Computed values

| formula | space group | case | method | calculated band gap [eV] |
|---|---|---|---|---|
| Ni2CoIrSi8 | R-3m, rhombohedral | 6 GPa | r2SCAN+SOC | 0.00 |
| InSc3YN5 | Imm2, orthorhombic | - | evGW0@PBEsol | 1.53 |